With GGA-PBEsol, we obtain for ScGaN2 (P2/m) a density of 5.733 g cm⁻³, a mean distance to the closest neighbouring atom of 2.138 Å, a length of lattice vector a of 5.301 Å, a lattice parameter b of 3.090 Å, a lattice parameter c of 7.570 Å and a lattice angle β of the conventional cell of 91.19 deg. Calculations on Au3CuPd2SbSi3 (Pm, #6) with GGA-PBEsol yield a density of 10.72 g cm⁻³, a mean distance to the closest neighbouring atom of 2.545 Å, a length of lattice vector a of 6.085 Å, a lattice parameter b of 2.841 Å, a lattice parameter c of 9.893 Å and a lattice angle β of the conventional cell of 103.6 deg. With DFT-LDA, we obtain for Cu2AlBSe4 (I-4) a density of 5.410 g cm⁻³, a mean distance to the closest neighbouring atom of 2.182 Å, a length of lattice vector a of 5.330 Å, a lattice parameter c of 10.39 Å, an average distance from B to its 4 nearest neighbors of 2.068 Å and an average distance from Al to its 4 nearest neighbors of 2.388 Å. Calculations on O4Pt4SSe3 (P3m1, #156) with rVV10 yield a density of 9.896 g cm⁻³, a mean distance to the closest neighbouring atom of 2.293 Å, a length of lattice vector a of 6.978 Å, a lattice parameter c of 4.430 Å, an average distance from Se to its 3 nearest neighbors of 2.439 Å and an average distance from S to its 3 nearest neighbors of 2.309 Å. Calculations on ordered Al0.25In0.75N (P6_3mc, #186) with r²SCAN yield a density of 6.276 g cm⁻³, a mean distance to the closest neighbouring atom of 1.987 Å, a length of lattice vector a of 6.855 Å, a lattice parameter c of 5.558 Å, an average distance from In to its 4 nearest neighbors of 2.163 Å and an average distance from Al to its 4 nearest neighbors of 1.905 Å. With GGA-PBE, we obtain for SeTe2 (P1, #1) a density of 5.751 g cm⁻³, a mean distance to the closest neighbouring atom of 2.678 Å, an average distance from Te to its 2 nearest neighbors of 2.771 Å and an average distance from Se to its 2 nearest neighbors of 2.678 Å. With GGA-PBE, we obtain for InMg3Na8Pb4 (P-6m2, #187) a density of 4.143 g cm⁻³, a mean distance to the closest neighbouring atom of 3.188 Å, a length of lattice vector a of 5.215 Å, a lattice parameter c of 20.43 Å, an average distance from Mg to its 3 nearest neighbors of 3.011 Å and an average distance from In to its 3 nearest neighbors of 3.011 Å. With GGA-PBEsol, we obtain for O4TiW (Pc, #7) a density of 8.227 g cm⁻³, a mean distance to the closest neighbouring atom of 1.995 Å, a length of lattice vector a of 4.897 Å, a lattice parameter b of 4.856 Å, a lattice parameter c of 5.148 Å and a lattice angle β of the conventional cell of 102.8 deg. With r²SCAN, we obtain for Bi2Na2OS3 (Imm2, #44) a density of 5.545 g cm⁻³, a mean distance to the closest neighbouring atom of 2.605 Å, a length of lattice vector a of 5.472 Å, a lattice parameter b of 5.575 Å, a lattice parameter c of 11.31 Å and an average distance from S to its 6 nearest neighbors of 2.816 Å. With GGA-PBE, we obtain for GeHfN8Si4 (I-4, #82) a density of 5.141 g cm⁻³, a mean distance to the closest neighbouring atom of 1.778 Å, a length of lattice vector a of 6.778 Å, a lattice parameter c of 6.686 Å, an average distance from Ge to its 4 nearest neighbors of 1.915 Å and an average distance from Hf to its 4 nearest neighbors of 2.018 Å. With GGA-PBEsol, we obtain for BiGe2Sb3Se8 (Cm, #8) a density of 5.985 g cm⁻³, a mean distance to the closest neighbouring atom of 2.625 Å, a length of lattice vector a of 12.59 Å, a lattice parameter b of 5.680 Å, a lattice parameter c of 11.47 Å and a lattice angle β of the conventional cell of 114.0 deg. Calculations on Cs4I12PbSn3 (I4/m, #87) with GGA-PBE yield a density of 4.400 g cm⁻³, a mean distance to the closest neighbouring atom of 3.340 Å, a length of lattice vector a of 12.40 Å, a lattice parameter c of 12.85 Å, an average distance from Sn to its 6 nearest neighbors of 3.186 Å and an average distance from Pb to its 6 nearest neighbors of 3.229 Å. With GGA-PBE, we obtain for Ba3SrF4I4 (I4mm) a density of 4.758 g cm⁻³, a mean distance to the closest neighbouring atom of 2.912 Å, a length of lattice vector a of 6.374 Å, a lattice parameter c of 18.61 Å, an average distance from Ba to its 4 nearest neighbors of 2.711 Å and an average distance from Sr to its 4 nearest neighbors of 2.518 Å. With PBE+D3(BJ), we obtain for ordered Bi2Se0.5S2.5 (Pm, #6) a density of 6.878 g cm⁻³, a mean distance to the closest neighbouring atom of 2.786 Å, a length of lattice vector a of 6.985 Å, a lattice parameter b of 4.032 Å, a lattice parameter c of 9.503 Å and a lattice angle β of the conventional cell of 104.1 deg. Calculations on ordered Zn0.25Cd0.75Te (P-43m, #215) with GGA-PBEsol yield a density of 5.821 g cm⁻³, a mean distance to the closest neighbouring atom of 2.708 Å, a length of lattice vector a of 6.386 Å, an average distance from Zn to its 4 nearest neighbors of 2.650 Å and an average distance from Cd to its 4 nearest neighbors of 2.806 Å. With GGA-PBEsol, we obtain for AlLa2Pt3 (R-3m, #166) a density of 12.65 g cm⁻³, a mean distance to the closest neighbouring atom of 2.801 Å, a length of lattice vector a of 5.655 Å, a lattice parameter c of 12.66 Å, an average distance from Al to its 6 nearest neighbors of 2.667 Å and an average distance from Pt to its 6 nearest neighbors of 2.774 Å.